HISS run on an O vacancy with added H near the interface of amorphous Al2O3 on amorphous InGaZnO4, 5.1 Å into the amorphous Al2O3 from interface 2 (remark: one site in one model; a metastable level in HSE06; the passivant doesn't stay bonded at the defect; the same calculation in HSE06 missed its lab check) finished: thermodynamic charge-state transition energy (+2/+1) measured from the valence band top of amorphous InGaZnO4 = 1.38 eV
TASK run on N_O near the interface of an a-SiO2 layer on a-InGaZnO4 (model #2), 1.8 Å into the a-SiO2 from interface 1 (remark: one site in one model; the same calculation in HSE06 missed its lab check) finished: thermodynamic charge-state transition energy (+2/+1) measured from the valence band top of amorphous InGaZnO4 = 0.00 eV, thermodynamic charge-state transition energy (+1/0) measured from the valence band top of amorphous InGaZnO4 = 0.36 eV, thermodynamic charge-state transition energy (0/-1) measured from the valence band top of amorphous InGaZnO4 = 1.62 eV